## In3Al4P7 (R3m), +1.2% uniaxial strain along [1-100]
PET-OMAD-S (machine-learned potential) results
energy relative to the unstrained cell: 1.016 meV/atom
uniaxial stress, positive in tension: 1.189 GPa

## KNa$_{2}$Au$_{3}$P$_{2}$ (R$\bar{3}$m, rhombohedral), +4.5% shear, axes [1$\bar{1}$00] and [0001]
rev-vdW-DF2 results
energy relative to the unstrained cell: 1.929 meV/atom
shear stress: 0.761 GPa

## Ga$_{2}$AlNP$_{2}$ (P3m1, trigonal), (0001) in-plane biaxial strain of +1%
DFT-PBEsol results
energy relative to the unstrained cell: 2.080 meV/atom
mean in-plane stress, positive in tension: 1.950 GPa

## Ba$_{2}$BiNbO$_{6}$ (R$\bar{3}$, rhombohedral), (0001) in-plane biaxial strain of +1%
PET-OMat-S (machine-learned potential) results
energy relative to the unstrained cell: 2.143 meV/atom
mean in-plane stress, positive in tension: 2.100 GPa

## CuAu-I Ga$_{0.5}$Al$_{0.5}$As, (100) in-plane biaxial strain of -2.25%
PET-OMat-S (machine-learned potential) results
energy relative to the unstrained cell: 10.30 meV/atom
mean in-plane stress, positive in tension: -3.159 GPa

## CuTlTe$_{2}$ (I$\bar{4}$2d, tetragonal), (001) in-plane biaxial strain of -1%
hybrid DFT (HSE06) results
energy relative to the unstrained cell: 1.084 meV/atom
mean in-plane stress, positive in tension: -0.556 GPa

## Ca$_{2}$VAsO$_{7}$ (Cm, monoclinic), +1% [100] uniaxial strain
DFT-PBEsol results
energy relative to the unstrained cell: 0.437 meV/atom
uniaxial stress, positive in tension: 0.973 GPa

## wurtzite CdS (P63mc), +1.5% biaxial strain in the (11-20) plane, other dimensions held
DFT-PBEsol results
energy relative to the unstrained cell: 4.482 meV/atom
mean in-plane stress, positive in tension: 1.909 GPa

## Cd$_{4}$S$_{2}$SeTe (R3m, rhombohedral), +1.5% [1$\bar{1}$00] uniaxial strain
DFT-PBEsol results
energy relative to the unstrained cell: 0.837 meV/atom
uniaxial stress, positive in tension: 0.667 GPa

## B1 AlN, +0.8% [111] uniaxial strain
PET-OMAD-S (machine-learned potential) results
energy relative to the unstrained cell: 1.032 meV/atom
uniaxial stress, positive in tension: 5.022 GPa

## Al$_{2}$Te$_{5}$ (Cmc2$_{1}$, orthorhombic), +2% biaxial strain in (001), no Poisson relaxation
PET-OMAD-S+D3(BJ) (machine-learned potential) results
energy relative to the unstrained cell: 5.006 meV/atom
mean in-plane stress, positive in tension: 1.297 GPa

## ordered Sn$_{0.25}$Si$_{0.75}$ (R$\bar{3}$m, rhombohedral), +3% biaxial strain in (0001), no Poisson relaxation
DFT-PBEsol results
energy relative to the unstrained cell: 22.30 meV/atom
mean in-plane stress, positive in tension: 4.748 GPa

## CuCNS (P63mc), +1% biaxial strain in the (10-10) plane
DFT (r2SCAN) results
energy relative to the unstrained cell: 1.412 meV/atom
mean in-plane stress, positive in tension: 1.326 GPa

## SrMg$_{2}$N$_{2}$ (P$\bar{3}$m1, trigonal), +0.75% [1$\bar{1}$00] uniaxial strain
OFR2 results
energy relative to the unstrained cell: 0.340 meV/atom
uniaxial stress, positive in tension: 1.242 GPa

## InGaSTe (Pm), +2% biaxial strain in the (001) plane, other dimensions held
DFT-PBEsol results
energy relative to the unstrained cell: 3.458 meV/atom
mean in-plane stress, positive in tension: 1.020 GPa

## SrCdBiF (P4/nmm), +2% uniaxial strain along [110], other dimensions held
DFT-PBEsol results
energy relative to the unstrained cell: 2.006 meV/atom
uniaxial stress, positive in tension: 1.310 GPa

## Ag2PbBr4 (C2/m), -0.75% biaxial strain in the (010) plane
GFN1-xTB (tight binding) results
remark: doubtful: it relaxed to a cell whose proportions differ from the given one's by over 8%
energy relative to the unstrained cell: 0.355 meV/atom
mean in-plane stress, positive in tension: -0.256 GPa

## t-Se, +4.5% biaxial strain in (0001), no Poisson relaxation
r2SCAN+D3(BJ) results
energy relative to the unstrained cell: 7.331 meV/atom
mean in-plane stress, positive in tension: 0.910 GPa

## SrPtO$_{3}$ (Imma, orthorhombic), +2% biaxial strain in (100), no Poisson relaxation
MACE-MPA-0 (machine-learned potential) results
energy relative to the unstrained cell: 10.61 meV/atom
mean in-plane stress, positive in tension: 6.214 GPa

## FrNa$_{2}$AsS$_{4}$ (I$\bar{4}$2m, tetragonal), (100) in-plane biaxial strain of +1.5%
DFT (r2SCAN) results
energy relative to the unstrained cell: 1.480 meV/atom
mean in-plane stress, positive in tension: 0.530 GPa

## In$_{3}$Al$_{2}$P$_{3}$Sb$_{2}$ (R3m, rhombohedral), +1.5% shear, axes [11$\bar{2}$0] and [0001]
DFT-PBEsol results
energy relative to the unstrained cell: 0.467 meV/atom
shear stress: 0.374 GPa

## Cs$_{4}$AuCuAs$_{2}$ (C2/m, monoclinic), +1.5% [100] uniaxial strain
PET-MAD-S 1.6 (machine-learned potential) results
energy relative to the unstrained cell: 0.527 meV/atom
uniaxial stress, positive in tension: 0.303 GPa

## Cs2PtF4Cl2 (I4/mmm), +2% uniaxial strain along [001], other dimensions held
WC results
energy relative to the unstrained cell: 0.619 meV/atom
uniaxial stress, positive in tension: 0.436 GPa

## hexagonal InN, +1.5% shear, axes [1$\bar{1}$00] and [0001]
DFT (r2SCAN) results
energy relative to the unstrained cell: 0.551 meV/atom
shear stress: 0.760 GPa